Computed values

DD-RSH-CAM predicts that Nb_{Mg} in CdMg3Te4 (space group P-43m, no. 215) (alloy with ordered site occupancies) has a nearest-neighbour distance d_NN of Nb (neighbour: Te), charge +2 of 2.68 angstrom, a niobium displacement from the lattice site in the +2 charge state of 0.01 angstrom, a nearest-neighbour distance d_NN of Nb (neighbour: Te), charge +1 of 2.74 angstrom, a niobium displacement from the lattice site in the +1 charge state of 0.01 angstrom, a nearest-neighbour distance d_NN of Nb (neighbour: Te), charge 0 of 2.82 angstrom and a niobium displacement from the lattice site in the 0 charge state of 0.16 angstrom.